First-principles data

DFT (r2SCAN) predicts that a neutral Au-on-Pd antisite in Zr₂PdAu in P4/mmm, no. 123 (simulation box of 32 atoms) has an electronic DOS in a window of about ±0.4 eV centered on the Fermi energy of 0.962 states/eV per atom.

DFT (r2SCAN) gives a neutral vacant Si site (site 6 of 6) in SnSi₃C₂Ge₂ in Pm, no. 6 (simulation box of 32 atoms) an electronic DOS in a window of about ±0.4 eV centered on the Fermi energy of 0.129 states/eV per atom.

r2SCAN+D4 predicts that S on the N site (site 1 of 2) in Ga₅AlN₂As₄ in Cm, no. 8 (1 in every 6 substituted) has an electronic DOS in a window of about ±0.4 eV centered on the Fermi energy of 0.106 states/eV per atom.

HISS predicts that PtAl₄Ga in P4/mmm, no. 123 has an electronic DOS in a window of about ±0.4 eV centered on the Fermi energy of 0.224 states/eV per atom.

DFT (r2SCAN) predicts that a neutral vacant Hf site (site 1 of 7) in Hf₇TaC₆N₂ in Cm, no. 8 (simulation box of 48 atoms) has an electronic DOS in a window of about ±0.4 eV centered on the Fermi energy of 0.169 states/eV per atom.

DFT (r2SCAN) predicts that Ti8Co3Ag in P4/mmm has an electronic DOS in a window of about ±0.4 eV centered on the Fermi energy of 0.741 states/eV per atom, a spin polarisation near the Fermi level of 4.48 % and a max. atomic spin moment ms of 1.222 μB.

r2SCAN+D3(BJ) predicts that W substituting for Mo (site 2 of 2) in ZrMo3S8 in P-6m2 (1 in 9) has an electronic DOS in a window of about ±0.4 eV centered on the Fermi energy of 0.136 states/eV per atom.

r2SCAN+SOC predicts that Ga on the Hg site (9-fold site) in Ca₅Hg₃ in Fmmm, no. 69 (1 in every 12 substituted) has an electronic DOS in a window of about ±0.4 eV centered on the Fermi energy of 0.790 states/eV per atom.

DFT-PBEsol predicts that Y5Ge3 in P63/mcm has an electronic DOS in a window of about ±0.4 eV centered on the Fermi energy of 0.644 states/eV per atom.

DFT (r2SCAN) gives Bi on the Ge site (next to 8 Pd and 1 Zr) in ZrPd₃Ge₂ in Pmc2₁, no. 26 (1 in every 8 substituted) an electronic DOS in a window of about ±0.4 eV centered on the Fermi energy of 0.529 states/eV per atom.

DFT (LDA) gives Ta substituting for Zr (6-fold site) in Sc2Zr3C4 in C2/m (1 in 9) an electronic DOS in a window of about ±0.4 eV centered on the Fermi energy of 0.379 states/eV per atom.

DFT-PBEsol gives Cu on the Ni site (6-fold site) in BaCaNi₄Ge₂ in P-6m2, no. 187 (1 in every 16 substituted) an electronic DOS in a window of about ±0.4 eV centered on the Fermi energy of 0.619 states/eV per atom.

AM05 gives Ti₃Mo in Fm-3m, no. 225 an electronic DOS in a window of about ±0.4 eV centered on the Fermi energy of 1.841 states/eV per atom and a max. atomic spin moment ms of 0.002 μB.

DFT-PBEsol predicts that NbNi₃ in P6₃/mmc, no. 194 has an electronic DOS in a window of about ±0.4 eV centered on the Fermi energy of 0.599 states/eV per atom, a G_VRH of 102.2 GPa, a Hill-averaged Young's modulus of 267.8 GPa, an elastic stiffness coefficient c11 of 408.2 GPa, an elastic stiffness coefficient c12 of 162.0 GPa and an elastic stiffness coefficient c13 of 142.2 GPa.

DFT (r2SCAN) predicts that neutral O in an interstitial position in Pt₄CuAl₇ in R3m, no. 160 (simulation box of 48 atoms) has an electronic DOS in a window of about ±0.4 eV centered on the Fermi energy of 0.363 states/eV per atom.

DFT (r2SCAN) predicts that La₄Pt₆ZnHgSn₈ in I-42m, no. 121 has an electronic DOS in a window of about ±0.4 eV centered on the Fermi energy of 0.378 states/eV per atom.